Mn2NiAuSb2 (R3m, rhombohedral), neutral antimony-on-gold antisite, calculated in a cell of 24 atoms by PBEsol => mean outward shift of the defect site's first shell of neighbours 0.075 Å, largest shift of a host atom 2.680 Å
alpha-Si3N4, neutral silicon vacancy defect (site 2 of 2), calculated in a cell of 28 atoms by PBEsol => mean outward shift of the defect site's first shell of neighbours 0.119 Å, largest shift of a host atom 0.277 Å
HfTaAlC (P-3m1, trigonal), neutral tantalum-on-aluminum antisite, calculated in a cell of 32 atoms by r²SCAN => mean outward shift of the defect site's first shell of neighbours 0.012 Å, largest shift of a host atom 0.066 Å
Cu3NbSe3S (R3m, rhombohedral), neutral sulfur vacancy defect, calculated in a cell of 32 atoms by PBE => mean outward shift of the defect site's first shell of neighbours -0.073 Å, largest shift of a host atom 0.142 Å
Sc3AlN4 (Pmmm), neutral Sc-on-Al antisite, under +0.75% of biaxial strain in the (100) plane ({110} on the underlying cubic axes), 32-atom cell by PBEsol => mean outward shift of the defect site's first shell of neighbours 0.058 Å, largest shift of a host atom 0.072 Å
ordered Ga0.875Al0.125As (Pm, monoclinic), neutral arsenic vacancy defect (site 6 of 6), calculated in a cell of 32 atoms by r²SCAN => mean outward shift of the defect site's first shell of neighbours -0.196 Å, largest shift of a host atom 0.728 Å
Al6Sb5As (Pm, monoclinic), neutral antimony vacancy defect (site 2 of 5), calculated in a cell of 24 atoms by PBEsol => mean outward shift of the defect site's first shell of neighbours -0.233 Å, largest shift of a host atom 0.523 Å
BiFe2AlO6 (R3, rhombohedral), neutral bismuth vacancy defect, calculated in a cell of 40 atoms by PBE => mean outward shift of the defect site's first shell of neighbours 0.022 Å, largest shift of a host atom 0.346 Å
ordered Ga0.4Al0.6Sb (Cm, monoclinic), neutral aluminum vacancy defect (site 2 of 3), calculated in a cell of 30 atoms by PBE => mean outward shift of the defect site's first shell of neighbours -0.283 Å, largest shift of a host atom 0.336 Å
beta-InSe (P63/mmc, hexagonal), neutral indium vacancy defect, calculated in a cell of 32 atoms by PBE+D3(BJ) => mean outward shift of the defect site's first shell of neighbours -0.747 Å, largest shift of a host atom 1.349 Å
NbWSe2Te2 (P3m1, trigonal), neutral tellurium-on-niobium antisite, calculated in a cell of 24 atoms by rev-vdW-DF2 => mean outward shift of the defect site's first shell of neighbours 0.236 Å, largest shift of a host atom 0.494 Å
NaSnP (P63mc), neutral Sn vacancy, 24-atom cell by LDA => mean outward shift of the defect site's first shell of neighbours -0.280 Å, largest shift of a host atom 0.355 Å